Formula & Space group & Case & Method & Result \\
\hline
SnCuRhMg & F-43m & - & GGA-PBEsol & volume 16 Å³ per atom \\
Ba3WO6 & C2/m & (010) surface, 12.1 Å film & r²SCAN & electron affinity 1.7 eV \\